First-principles data

- SrCu2SnSb2 [P-3m1]: r2SCAN+SOC atomic volume 24.8 Å^3/atom
- Ru3Co3Pt2Ni2 [P4mm]: MACE-MPA-0 (machine-learned potential) atomic volume 12.8 Å^3/atom
- lanthanum yttrium scandium oxide (LaY5Sc2O12) [P1], at a pressure of 9 GPa: DFT (r2SCAN) atomic volume 13.8 Å^3/atom
- thorium rhodium phosphide (ThRhP) [F-43m]: DFT (r2SCAN) atomic volume 21.9 Å^3/atom